DFT results

formula  space group  theory  onset of direct absorption at 1 per μm [eV]  computed onset above band gap [eV]  onset of direct absorption at 10 per μm [eV]  direct absorption at 589 nm [per μm]  efficiency of an ideal solar cell 0.5 μm thick by direct absorption [%]
Cd3(BO3)2  Pnnm  r²SCAN shifted to the HSE06 gap  4.54  1.31  5.69  0.00  0.0